First-principles data

Compound	Symmetry	System	Theory	Result
Sr3LaTa3O12	R3m	-	HSE	formation energy -3.16 eV per atom
(102)-oriented ThIr2Si2 surface	P4/nmm	-	r²SCAN	work function 4.48 eV
MnAlSbO5	Pbam	-	r2SCAN+U	volume 10.9 Å³ per atom
Th2N2Se	P-3m1	-	r²SCAN	formation energy -2.20 eV per atom
(100)-oriented ferroelectric NaNO2 surface	-	-	r²SCAN	surface energy 0.25 J/m²
Ti3Re2Pd	P4/mmm	-	r²SCAN	bulk modulus 209 GPa
ScHf	Pmma	(102) surface	r²SCAN	work function 3.65 eV
Cu2HgGeTe3Se	Cm	-	r2SCAN+rVV10	formation energy -0.16 eV per atom
Ga3AlN4	Cm	-	B3LYP	formation energy -0.79 eV per atom
Sc6Bi5Te	C2/m	-	r²SCAN	shear modulus 38 GPa; Young's modulus 95 GPa
MgInGaTe4	I-4	temperature: 300	r²SCAN	lattice thermal conductivity in its best direction at 300 K by the Boltzmann equation in r2SCAN 4.59 W/(m K); mean lattice thermal conductivity with one isotope of each element at 300 K by the Boltzmann equation in r2SCAN 3.64 W/(m K); share of the heat-carrying phonons' scattering that is by four-phonon collisions at 300 K by the Boltzmann equation in r2SCAN 10.0 %; free path beyond which half of the heat is carried at 300 K by the Boltzmann equation in r2SCAN 94.9 nm; lattice thermal conductivity along a at 300 K by the Boltzmann equation in r2SCAN 3.07 W/(m K); lattice thermal conductivity along b at 300 K by the Boltzmann equation in r2SCAN 3.07 W/(m K)
ZnGeO3 ilmenite	-	-	r²SCAN	density 6.26 g/cm³; energy above competing phases 16 meV/atom; cohesive energy 4.53 eV/atom